Relaxed structures from a DFT study of interstitial H near the interface of Si3N4 on Si(111)

They can include metastable forms and reference structures, such as a clean host or a free molecule. Learned potentials proposed many of the starting structures, and made any amorphous part.

A periodic cell (H26N83Si172, charge +1), relaxed in r2SCAN:
281
Lattice="11.5491 0 0 0 13.3358 0 -0.9832 0.6514 26.3475" pbc="T T T"
Si 7.41 6.519 0.434
Si 10.82 6.886 0.394
Si 1.63 3.331 0.494
Si 3.706 6.963 0.561
Si 1.8 10.205 0.642
Si 11.225 0.317 0.732
Si 5.288 3.602 0.696
Si 5.689 10.226 0.71
Si 3.498 0.18 0.771
H 0.715 6.339 0.842
Si 9.287 10.288 0.919
Si 9.35 3.385 1.001
Si 7.492 0.204 1.147
Si 1.986 5.522 1.33
Si 11.299 9.098 1.273
Si 7.469 8.867 1.389
Si 3.689 9.123 1.467
Si 1.576 12.407 1.506
Si 3.518 2.371 1.594
Si 7.264 2.49 1.622
Si 9.262 5.655 1.617
Si 5.473 5.753 1.551
Si 5.474 12.418 1.556
Si 11.328 2.414 1.732
Si 9.429 12.452 1.818
Si 11.331 9.02 3.729
Si 1.735 5.675 3.763
Si 7.459 8.991 3.796
Si 3.656 9.064 3.826
Si 3.579 2.384 3.939
Si 5.543 5.754 3.915
Si 1.645 12.399 3.876
Si 5.5 12.416 3.896
Si 7.401 2.425 3.958
Si 11.322 2.379 4.04
Si 9.374 5.73 3.954
Si 9.437 12.395 4.095
Si 1.713 7.921 4.545
Si 9.405 7.964 4.636
Si 3.587 11.281 4.624
Si 7.432 11.254 4.613
Si 5.506 1.287 4.732
Si 3.625 4.602 4.693
Si 7.444 4.628 4.737
Si 11.335 4.624 4.667
Si 5.541 7.963 4.691
Si 11.345 11.217 4.698
Si 1.686 1.258 4.763
Si 9.343 1.308 4.765
Si 1.707 7.915 6.943
Si -0.238 4.614 7.035
Si 9.392 7.948 7
Si 5.531 7.963 7.043
Si -0.221 11.273 7.038
Si 3.606 11.28 6.968
Si 7.425 11.281 6.988
Si 1.693 1.274 7.107
Si 5.529 1.29 7.079
Si 9.352 1.288 7.112
Si 3.618 4.599 7.067
Si 7.462 4.623 7.079
Si 1.704 10.149 7.729
Si 9.364 10.18 7.725
Si -0.222 6.832 7.769
Si 3.619 6.817 7.816
Si 7.45 6.848 7.807
Si 5.511 10.191 7.813
Si 3.625 13.473 7.816
Si 1.67 3.513 7.866
Si 5.557 3.51 7.891
Si 9.376 3.502 7.882
Si -0.25 13.515 7.855
Si 7.421 13.491 7.883
Si 9.362 10.18 10.047
Si -0.22 6.819 10.116
Si 1.702 10.18 10.052
Si 3.644 13.464 10.147
Si 1.658 3.521 10.24
Si 3.639 6.79 10.184
Si 7.429 6.834 10.155
Si 5.508 10.192 10.176
Si -0.244 13.551 10.225
Si 5.586 3.511 10.272
Si 9.36 3.48 10.257
Si 7.412 13.485 10.276
Si -0.241 9.078 10.722
Si 3.623 2.361 10.841
Si 3.57 9.028 10.849
Si 9.368 5.741 10.88
Si 7.456 9.069 10.851
Si 1.704 12.395 10.885
Si 9.383 12.367 10.894
Si 1.695 5.758 11.019
Si -0.267 2.442 11.129
Si 5.56 5.727 11.12
Si 5.485 12.363 11.13
Si 7.461 2.349 11.182
Si -0.268 9.082 13.009
Si 3.61 2.353 13.135
Si 9.363 5.81 13.198
Si 3.485 9.05 13.16
Si 7.405 9.085 13.168
Si 9.389 12.347 13.214
Si 1.679 12.453 13.219
Si 1.784 5.81 13.407
Si -0.29 2.576 13.56
Si 5.6 5.738 13.564
Si 5.411 12.32 13.569
Si 7.477 2.31 13.656
Si 9.372 8.052 13.88
Si -0.192 11.255 13.891
Si 1.668 1.366 14.031
Si 5.441 8.093 14.01
Si 7.46 11.249 14.035
Si 3.648 4.482 14.091
Si 1.537 8.065 14.082
Si -0.244 5.038 14.206
Si 3.395 11.127 14.181
Si 9.543 1.072 14.296
Si 5.319 1.216 14.342
Si 7.639 4.664 14.345
H 7.649 11.041 15.504
N 9.685 8.227 15.598
N 5.39 8.693 15.634
N 0.155 11.225 15.63
N 1.949 1.452 15.741
N 3.527 3.88 15.694
H 7.092 2.155 15.793
N -0.537 5.875 15.821
N 1.044 8.433 15.805
N 3.006 10.458 15.821
N 9.855 13.589 15.854
N 8.089 4.823 16.044
H 9.37 9.118 15.974
N 4.774 1.234 16.073
H 6.139 8.345 16.229
Si 3.336 2.242 16.316
Si -0.418 7.619 16.317
Si 1.335 10.11 16.327
H 1.535 0.771 16.383
H -0.306 3.171 16.647
Si 9.721 5.014 16.633
Si 4.305 9.572 16.632
Si -0.577 12.402 16.658
N 7.153 2.257 16.806
N 10.27 3.387 16.831
Si 8.768 13.362 17.189
Si 7.099 3.949 17.263
Si 4.02 4.398 17.28
N 7.046 13.016 17.265
Si 5.944 1.156 17.373
N 5.625 4.625 17.516
H 3.221 7.634 17.511
H 8.185 7.845 17.535
H 3.522 12.437 17.581
H 1.984 5.432 17.671
N 5.222 10.573 17.679
N 9.674 11.909 17.657
N 0.653 13.06 17.734
N 3.656 8.508 17.797
N 3.25 2.874 17.895
N 2.924 5.529 18.041
N 1.001 10.405 18.029
Si 6.615 11.507 18.034
N 10.845 8.158 18.052
H 0.316 0.564 18.2
N 9.594 5.804 18.163
Si 9.641 2.719 18.266
N 9.389 1.046 18.424
Si 9.282 7.428 18.4
N 7.854 10.361 18.527
N 3.225 12.166 18.514
N 8.171 3.613 18.64
Si 1.559 11.943 18.712
H 10.178 5.401 18.889
N 5.135 1.436 19.018
Si 0.092 9.342 19.04
H 0.17 3.509 19.127
Si 9.248 11.217 19.129
Si 4.457 11.157 19.176
Si 4.435 8.375 19.303
N -0.592 2.905 19.408
N 6.129 8.117 19.369
H 7.342 1.08 19.548
Si 3.758 2.55 19.452
N 5.892 12.067 19.485
Si 3.07 5.573 19.749
Si 7.346 9.257 19.676
Si 8.704 0.671 19.935
H 1.642 1.695 19.922
N 8.479 7.778 19.994
N 10.35 10.165 20.004
Si 7.79 4.181 20.17
N 3.706 7.119 20.156
Si 5.588 13.585 20.169
N 4.055 4.154 20.275
N 6.603 5.415 20.289
N 4.13 9.814 20.268
N 8.601 12.333 20.304
N 1.183 9.002 20.362
N 1.511 11.972 20.448
N 2.436 1.968 20.496
N 1.514 6.109 20.543
Si 6.832 7.015 20.463
Si 2.199 7.687 20.833
H 9.085 7.883 20.815
N 9.283 4.521 20.941
Si 10.382 3.164 20.976
N 9.185 1.82 21.152
N 6.773 3.237 21.23
Si 5.501 4.407 21.214
N 7.204 9.941 21.216
N 4.375 12.968 21.271
Si 1.366 10.493 21.373
N 6.583 0.649 21.57
Si 2.775 12.511 21.621
Si 7.738 11.562 21.702
N 0.327 3.915 21.79
Si 10.214 10.125 21.775
Si 0.657 5.576 21.912
Si 7.619 1.962 21.964
Si 3.771 9.647 22.035
N 6.531 7.359 22.139
Si 2.073 1.948 22.206
N 2.746 10.935 22.343
N 2.727 8.257 22.383
Si 9.421 5.032 22.529
N 10.699 6.208 22.541
Si 6.605 8.98 22.544
N 0.149 10.448 22.519
N 9.121 11.189 22.596
Si 5.495 13.143 22.573
N 9.608 8.717 22.748
N 2.425 13.669 22.779
N 5.172 4.99 22.862
N 6.531 11.892 23.01
H 2.599 5.49 23.11
N 5.079 9.546 23.073
N 0.594 1.912 23.188
N 3.327 2.692 23.25
N 8.035 5.493 23.315
N 1.677 5.886 23.299
N 9.955 3.636 23.44
Si 6.439 6.114 23.37
Si 0.099 3.518 23.489
Si 10.476 7.501 23.632
N 7.814 1.914 23.665
Si 1.97 7.55 23.777
Si 8.903 9.944 23.78
Si 3.304 1.074 24.028
Si 4.384 3.857 23.996
N 4.97 13.915 24.017
N 0.418 8.216 24.149
N 7.292 9.538 24.085
Si 5.944 10.658 24.07
Si 0.194 9.96 24.172
Si 6.36 1.54 24.558
Si 9.121 2.67 24.589
Si 0.59 1.692 24.892
N 5.6 2.998 24.874
H 3.922 7.983 24.922
N 10.171 10.186 24.902
H 2.033 11.213 24.948
Si 8.315 5.688 24.99
N 6.704 6.447 25.146
N 9.612 6.927 25.115
N 0.653 3.474 25.165
H 6.283 3.677 25.207
N 2.986 7.667 25.164
H 4.947 12.266 25.212
H 3.347 5.562 25.319
N 1.142 10.847 25.259
H 10.132 11.121 25.291
N 2.167 0.985 25.386
N 10.351 1.468 25.354
N 3.861 4.692 25.392
N 5.058 11.263 25.377
N 8.53 4.042 25.604
H 7.672 13.345 25.603
H 8.134 11.316 25.826
N 7.082 0.788 25.865

A periodic cell (H26N83Si172, charge +1), relaxed in r2SCAN:
281
Lattice="11.5491 0 0 0 13.3358 0 -0.9832 0.6514 26.3475" pbc="T T T"
Si 1.922 3.531 0.32
Si 7.433 6.515 0.453
Si 11.141 6.685 0.452
Si 3.656 6.972 0.549
Si 11.222 0.258 0.718
Si 5.26 3.618 0.703
Si 1.787 10.182 0.653
Si 5.694 10.218 0.712
Si 3.495 0.168 0.767
Si 9.312 10.22 0.923
Si 9.235 3.411 1.015
Si 7.487 0.183 1.145
H 0.51 3.192 1.177
Si 1.685 5.769 1.157
Si 11.317 9 1.266
Si 7.465 8.851 1.395
Si 5.448 5.775 1.535
Si 3.695 9.128 1.462
Si 1.579 12.389 1.508
Si 3.513 2.349 1.594
Si 7.196 2.465 1.623
Si 9.325 5.679 1.611
Si 5.469 12.405 1.554
Si 9.415 12.395 1.812
Si 11.012 2.232 1.9
Si 1.678 5.692 3.66
Si 11.318 9.014 3.723
Si 7.441 8.983 3.799
Si 3.634 9.054 3.821
Si 3.536 2.401 3.939
Si 9.34 5.726 3.945
Si 5.51 5.754 3.897
Si 1.623 12.388 3.879
Si 5.478 12.412 3.895
Si 7.361 2.424 3.961
Si 9.419 12.384 4.095
Si 11.269 2.373 4.158
Si 1.686 7.907 4.538
Si 3.564 4.631 4.645
Si 9.391 7.96 4.636
Si 7.411 11.247 4.613
Si 3.568 11.269 4.623
Si 5.464 1.285 4.728
Si 7.41 4.63 4.728
Si 11.31 4.652 4.66
Si 5.519 7.958 4.688
Si 11.325 11.204 4.701
Si 1.665 1.242 4.771
Si 9.278 1.283 4.802
Si 1.688 7.907 6.936
Si -0.258 4.616 7.03
Si 3.582 4.604 7.033
Si 9.372 7.944 6.998
Si 5.51 7.955 7.04
Si -0.24 11.268 7.039
Si 3.586 11.274 6.967
Si 7.405 11.276 6.989
Si 1.673 1.268 7.115
Si 5.498 1.289 7.077
Si 9.315 1.276 7.142
Si 7.436 4.62 7.07
Si 1.685 10.14 7.726
Si 9.345 10.176 7.727
Si -0.241 6.832 7.771
Si 3.597 6.811 7.811
Si 7.43 6.844 7.805
Si 5.491 10.184 7.812
Si 3.602 13.464 7.82
Si 1.649 3.513 7.86
Si 5.524 3.514 7.873
Si 9.352 3.503 7.876
Si -0.273 13.508 7.858
Si 7.383 13.481 7.894
Si 1.686 10.176 10.05
Si 9.346 10.179 10.048
Si -0.236 6.818 10.118
Si 1.641 3.519 10.236
Si 3.622 6.785 10.179
Si 7.412 6.831 10.152
Si 5.491 10.188 10.176
Si -0.262 13.549 10.228
Si 3.626 13.46 10.15
Si 5.563 3.511 10.259
Si 9.342 3.481 10.253
Si 7.388 13.481 10.284
Si -0.257 9.077 10.724
Si 3.605 2.358 10.838
Si 3.554 9.023 10.846
Si 9.351 5.741 10.88
Si 7.44 9.066 10.85
Si 1.686 12.391 10.886
Si 9.364 12.365 10.896
Si 1.679 5.756 11.018
Si -0.283 2.442 11.126
Si 5.543 5.725 11.116
Si 5.465 12.357 11.135
Si 7.44 2.351 11.176
Si -0.278 9.084 13.01
Si 3.601 2.353 13.132
Si 9.352 5.812 13.198
Si 3.475 9.051 13.158
Si 7.396 9.085 13.168
Si 9.378 12.347 13.217
Si 1.669 12.454 13.22
Si 1.775 5.811 13.405
Si -0.299 2.577 13.557
Si 5.588 5.739 13.56
Si 5.4 12.319 13.572
Si 7.466 2.314 13.653
Si 9.363 8.053 13.883
Si -0.201 11.256 13.893
Si 1.66 1.369 14.031
Si 5.432 8.095 14.009
Si 7.449 11.248 14.037
Si 3.638 4.482 14.088
Si 1.529 8.067 14.082
Si -0.253 5.041 14.203
Si 3.386 11.128 14.181
Si 9.535 1.073 14.296
Si 5.311 1.217 14.342
Si 7.627 4.668 14.344
H 7.639 11.04 15.506
N 9.679 8.232 15.601
N 5.388 8.703 15.631
N 0.15 11.227 15.632
N 1.943 1.457 15.741
N 3.521 3.881 15.692
H 7.087 2.163 15.792
N -0.545 5.88 15.818
N 1.039 8.437 15.805
N 3.001 10.463 15.822
N 9.852 13.591 15.856
N 8.076 4.835 16.042
H 9.365 9.123 15.976
N 4.769 1.236 16.074
H 6.14 8.357 16.223
Si 3.331 2.245 16.317
Si -0.423 7.623 16.317
Si 1.331 10.113 16.329
H 1.532 0.772 16.381
H -0.324 3.174 16.636
Si 9.71 5.021 16.627
Si 4.304 9.581 16.631
Si -0.578 12.406 16.66
N 7.145 2.267 16.805
N 10.25 3.39 16.813
Si 8.767 13.362 17.191
Si 7.089 3.959 17.262
Si 4.014 4.403 17.276
N 7.045 13.021 17.265
Si 5.942 1.161 17.373
N 5.616 4.636 17.516
H 3.226 7.64 17.512
H 8.183 7.849 17.541
H 3.522 12.444 17.581
H 1.979 5.438 17.672
N 5.224 10.58 17.678
N 9.675 11.914 17.664
N 0.653 13.064 17.736
N 3.66 8.515 17.797
N 3.248 2.879 17.896
N 2.921 5.536 18.036
N 1 10.41 18.03
Si 6.617 11.513 18.036
N 10.844 8.161 18.054
H 0.319 0.572 18.197
N 9.592 5.807 18.16
Si 9.625 2.725 18.252
N 9.38 1.052 18.423
Si 9.281 7.432 18.403
N 7.856 10.369 18.533
N 3.227 12.173 18.515
N 8.16 3.622 18.639
Si 1.561 11.947 18.714
H 10.195 5.409 18.873
N 5.137 1.443 19.021
Si 0.091 9.346 19.043
H 0.166 3.512 19.096
Si 9.251 11.222 19.137
Si 4.46 11.165 19.176
Si 4.442 8.383 19.302
N -0.601 2.918 19.382
N 6.134 8.124 19.373
Si 3.762 2.557 19.452
N 5.894 12.076 19.486
H 7.339 1.08 19.552
Si 3.074 5.581 19.743
Si 7.352 9.263 19.682
Si 8.704 0.676 19.938
H 1.654 1.681 19.923
N 8.482 7.782 19.999
N 10.351 10.167 20.011
Si 7.784 4.19 20.17
N 3.714 7.124 20.15
Si 5.597 13.595 20.174
N 4.055 4.161 20.279
N 6.598 5.424 20.291
N 4.135 9.821 20.267
N 8.606 12.339 20.314
N 1.188 9.009 20.361
N 2.442 1.97 20.497
N 1.519 6.118 20.527
Si 6.833 7.022 20.469
N 1.516 11.978 20.451
Si 2.207 7.694 20.826
H 9.091 7.881 20.819
Si 10.379 3.177 20.948
N 9.277 4.525 20.941
N 9.188 1.832 21.149
N 6.773 3.248 21.238
Si 5.5 4.418 21.222
N 7.211 9.945 21.222
N 4.384 12.976 21.277
Si 1.369 10.498 21.375
N 6.589 0.664 21.578
Si 2.784 12.513 21.624
Si 7.75 11.562 21.714
N 0.319 3.924 21.761
Si 10.219 10.119 21.785
Si 0.655 5.588 21.891
Si 7.626 1.978 21.972
Si 3.779 9.652 22.033
N 6.538 7.363 22.146
Si 2.082 1.945 22.204
N 2.752 10.938 22.344
N 2.738 8.259 22.374
Si 9.429 5.046 22.527
N 10.704 6.223 22.513
N 0.156 10.449 22.522
Si 6.613 8.984 22.551
N 9.129 11.186 22.608
Si 5.506 13.15 22.578
N 9.614 8.713 22.762
N 2.433 13.671 22.783
N 5.178 5 22.873
N 6.542 11.901 23.016
H 2.598 5.487 23.093
N 5.086 9.554 23.073
N 0.596 1.917 23.18
N 3.331 2.698 23.251
N 8.049 5.502 23.326
N 1.678 5.888 23.281
Si 0.103 3.527 23.448
Si 6.454 6.122 23.384
N 9.967 3.664 23.461
Si 10.488 7.491 23.643
N 7.827 1.938 23.676
Si 1.98 7.551 23.766
Si 8.912 9.939 23.795
Si 3.315 1.08 24.028
Si 4.384 3.866 23.997
N 4.98 13.925 24.022
N 0.432 8.216 24.138
N 7.296 9.542 24.09
Si 5.952 10.663 24.073
Si 0.202 9.957 24.176
Si 6.368 1.556 24.562
Si 9.127 2.705 24.608
Si 0.609 1.718 24.889
N 5.597 3.008 24.881
H 3.909 8.052 24.927
N 10.183 10.181 24.912
Si 8.352 5.716 25
H 2.051 11.185 24.974
N 0.7 3.514 25.116
N 9.682 6.883 25.124
H 6.273 3.693 25.216
N 6.727 6.458 25.156
N 2.993 7.671 25.153
H 4.953 12.269 25.22
H 3.461 5.645 25.299
N 1.146 10.84 25.269
H 10.147 11.112 25.309
N 2.172 1.003 25.385
N 10.386 1.522 25.384
N 3.831 4.703 25.391
N 5.064 11.266 25.38
N 8.538 4.057 25.635
H 7.663 13.34 25.596
H 8.137 11.282 25.84
N 7.09 0.796 25.867

A periodic cell (H26N83Si172, charge +1), relaxed in r2SCAN:
281
Lattice="11.5491 0 0 0 13.3358 0 -0.9832 0.6514 26.3475" pbc="T T T"
Si 7.43 6.506 0.439
Si 11.16 6.686 0.449
Si 1.622 3.394 0.485
Si 3.625 6.931 0.554
Si 1.842 10.227 0.596
Si 11.233 0.325 0.723
Si 5.282 3.606 0.69
Si 5.704 10.224 0.707
Si 3.506 0.205 0.766
Si 9.327 10.257 0.912
Si 9.351 3.397 0.999
Si 7.502 0.196 1.138
Si 11.362 9.048 1.091
Si 1.655 5.693 1.167
Si 7.489 8.855 1.369
Si 3.702 9.107 1.435
Si 5.446 5.766 1.518
Si 1.588 12.417 1.481
Si 5.476 12.419 1.544
Si 3.494 2.397 1.569
Si 7.263 2.488 1.602
Si 9.327 5.686 1.585
Si 11.332 2.424 1.715
Si 9.445 12.434 1.792
Si 0.074 9.195 3.544
Si 1.663 5.686 3.649
Si 7.368 9.013 3.765
Si 3.642 9.07 3.796
Si 3.56 2.397 3.91
Si 7.372 2.39 3.938
Si 9.314 5.624 3.92
Si 5.498 5.743 3.879
Si 1.657 12.425 3.852
Si 5.484 12.413 3.883
Si 11.302 2.383 4.021
H 10.307 8.401 3.984
Si 9.425 12.394 4.069
Si 1.737 7.887 4.544
Si 3.555 4.623 4.638
Si 3.576 11.277 4.617
Si 7.419 11.263 4.615
Si 5.472 1.28 4.719
Si 7.372 4.582 4.726
Si 11.317 4.628 4.665
Si 5.49 7.943 4.684
Si 11.354 11.266 4.7
Si 1.673 1.277 4.75
Si 9.328 1.305 4.755
Si 9.06 7.769 4.771
Si 1.687 7.918 6.94
Si -0.262 4.599 7.027
Si 3.581 4.601 7.024
Si 5.5 7.959 7.038
Si -0.227 11.269 7.038
Si 3.591 11.279 6.96
Si 7.402 11.282 6.985
Si 1.676 1.271 7.095
Si 5.506 1.288 7.066
Si 9.333 1.28 7.101
Si 7.432 4.606 7.067
Si 9.36 7.936 7.079
Si 1.694 10.147 7.73
Si 9.345 10.193 7.723
Si -0.23 6.813 7.769
Si 3.592 6.806 7.811
Si 7.399 6.824 7.826
Si 5.491 10.187 7.811
Si -0.267 13.515 7.849
Si 3.606 13.47 7.81
Si 1.651 3.509 7.858
Si 5.518 3.509 7.874
Si 9.351 3.493 7.875
Si 7.399 13.492 7.878
Si 9.35 10.18 10.046
Si -0.233 6.816 10.117
Si 1.69 10.177 10.052
Si 3.629 13.46 10.141
Si 1.642 3.516 10.233
Si 3.621 6.784 10.18
Si 7.404 6.824 10.17
Si 5.493 10.188 10.173
Si -0.258 13.548 10.22
Si 5.562 3.507 10.259
Si 9.342 3.474 10.251
Si 7.396 13.482 10.271
Si -0.253 9.076 10.719
Si 3.605 2.355 10.838
Si 3.558 9.022 10.845
Si 7.442 9.065 10.846
Si 9.353 5.734 10.877
Si 1.69 12.393 10.883
Si 9.368 12.367 10.892
Si 1.68 5.751 11.018
Si -0.282 2.439 11.125
Si 5.537 5.717 11.125
Si 5.471 12.36 11.126
Si 7.441 2.347 11.174
Si -0.276 9.081 13.006
Si 3.602 2.35 13.131
Si 9.355 5.807 13.195
Si 3.478 9.047 13.157
Si 7.399 9.083 13.164
Si 9.381 12.344 13.213
Si 1.672 12.451 13.217
Si 1.777 5.807 13.405
Si 7.468 2.308 13.65
Si -0.297 2.574 13.558
Si 5.591 5.734 13.567
Si 5.403 12.318 13.565
Si 9.365 8.05 13.877
Si -0.198 11.253 13.889
Si 1.662 1.364 14.031
Si 5.435 8.09 14.007
Si 7.452 11.246 14.032
Si 3.639 4.478 14.09
Si 1.531 8.063 14.078
Si -0.251 5.037 14.203
Si 3.39 11.125 14.178
Si 9.537 1.069 14.295
Si 5.313 1.214 14.34
Si 7.635 4.659 14.343
H 7.638 11.035 15.5
N 9.682 8.228 15.593
N 5.391 8.698 15.628
N 0.153 11.223 15.626
N 1.948 1.448 15.739
N 3.523 3.875 15.691
H 7.094 2.147 15.788
N -0.542 5.875 15.816
N 1.041 8.432 15.799
N 3.004 10.456 15.816
N 9.854 13.586 15.851
N 8.091 4.817 16.037
H 9.367 9.118 15.971
N 4.774 1.232 16.069
H 6.144 8.353 16.221
Si 3.334 2.239 16.315
Si -0.421 7.618 16.314
Si 1.333 10.109 16.324
H 1.533 0.767 16.381
Si 9.721 5.011 16.634
Si 4.306 9.574 16.63
H -0.301 3.174 16.652
Si -0.577 12.4 16.657
N 7.157 2.251 16.8
N 10.272 3.385 16.828
Si 8.769 13.36 17.189
Si 7.102 3.943 17.258
Si 4.022 4.395 17.275
N 7.048 13.012 17.26
Si 5.946 1.153 17.371
N 5.628 4.619 17.504
H 3.228 7.632 17.51
H 8.19 7.849 17.535
H 3.526 12.434 17.573
H 1.99 5.433 17.67
N 5.226 10.574 17.674
N 9.677 11.907 17.658
N 0.656 13.06 17.728
N 3.661 8.508 17.794
N 3.253 2.873 17.893
N 2.932 5.53 18.035
N 10.847 8.157 18.046
N 1.001 10.405 18.023
Si 6.619 11.505 18.032
H 0.32 0.564 18.194
N 9.593 5.803 18.161
Si 9.644 2.715 18.265
N 9.392 1.042 18.423
Si 9.284 7.428 18.4
N 7.858 10.361 18.527
N 3.229 12.165 18.507
N 8.173 3.61 18.634
Si 1.563 11.943 18.707
H 10.148 5.387 18.901
N 5.139 1.435 19.014
Si 0.095 9.339 19.037
H 0.168 3.513 19.125
Si 9.253 11.214 19.131
Si 4.462 11.159 19.173
Si 4.444 8.377 19.3
N -0.589 2.902 19.404
N 6.137 8.119 19.367
H 7.346 1.071 19.544
Si 3.764 2.55 19.451
N 5.897 12.068 19.48
Si 3.08 5.574 19.744
Si 7.353 9.257 19.678
Si 8.709 0.668 19.936
H 1.643 1.714 19.916
N 8.485 7.777 19.994
N 10.351 10.156 20.004
Si 7.795 4.182 20.165
N 3.718 7.12 20.15
Si 5.596 13.586 20.167
N 4.064 4.155 20.271
N 6.608 5.417 20.282
N 4.136 9.815 20.264
N 8.61 12.33 20.31
N 1.192 9.001 20.353
N 1.516 11.973 20.441
N 2.442 1.969 20.491
N 1.526 6.109 20.529
Si 6.835 7.015 20.464
Si 2.21 7.687 20.826
H 9.092 7.873 20.815
N 9.289 4.522 20.93
Si 10.387 3.164 20.976
N 9.189 1.82 21.148
N 6.78 3.239 21.227
Si 5.51 4.41 21.214
N 7.216 9.94 21.218
N 4.383 12.965 21.267
Si 1.373 10.492 21.363
N 6.586 0.654 21.567
Si 2.78 12.514 21.617
Si 7.753 11.558 21.71
N 0.335 3.915 21.778
Si 10.218 10.109 21.778
Si 0.665 5.576 21.895
Si 7.625 1.965 21.963
Si 3.779 9.649 22.032
N 6.536 7.36 22.138
Si 2.078 1.954 22.202
N 2.751 10.936 22.336
N 2.737 8.257 22.376
Si 9.433 5.041 22.517
N -0.839 6.217 22.511
Si 6.614 8.979 22.546
N 0.156 10.442 22.507
N 9.132 11.178 22.605
Si 5.502 13.143 22.57
N 9.617 8.706 22.764
N 2.43 13.672 22.773
N 5.189 4.992 22.861
N 6.544 11.897 23.01
H 2.598 5.478 23.114
N 5.089 9.553 23.069
N 0.604 1.923 23.186
N 3.339 2.695 23.24
N 8.056 5.51 23.312
N 1.68 5.886 23.287
N 9.961 3.639 23.424
Si 6.458 6.116 23.375
Si 0.107 3.53 23.483
Si 10.491 7.481 23.643
N 7.823 1.917 23.663
Si 1.98 7.548 23.77
Si 8.915 9.932 23.792
Si 3.31 1.08 24.022
Si 4.396 3.858 23.99
N 4.975 13.915 24.012
N 0.431 8.218 24.142
N 7.3 9.538 24.088
Si 5.955 10.661 24.069
Si 0.216 9.959 24.158
Si 6.367 1.541 24.552
Si 9.129 2.681 24.584
Si 0.598 1.713 24.892
N 5.61 2.999 24.869
N 10.195 10.208 24.912
H 2.064 11.229 24.88
Si 8.355 5.704 24.99
H 3.917 7.978 24.953
N 6.733 6.455 25.146
N 9.685 6.876 25.124
N 0.648 3.49 25.16
H 6.296 3.678 25.197
N 2.974 7.661 25.164
N 1.182 10.863 25.215
H 10.162 11.178 25.215
H 4.958 12.269 25.211
N 10.358 1.474 25.348
H 3.347 5.56 25.31
N 2.175 0.999 25.38
N 3.869 4.694 25.382
N 5.069 11.265 25.375
N 8.536 4.045 25.6
H 7.674 13.335 25.588
H 8.121 11.294 25.827
N 7.083 0.776 25.855
